DFT results

## Mg_6 on clean TiN(100), lowest heaped or upright form
r2SCAN+rVV10 results
minimum intra-cluster Mg-Mg bond length: 2.96 angstrom
min. distance to a surface nitrogen atom: 2.14 angstrom
net Hirshfeld spin moment of the cluster: 0.3 μ_B
energy to detach the cluster from the support with its shape held frozen (positive if bound): 6.08 eV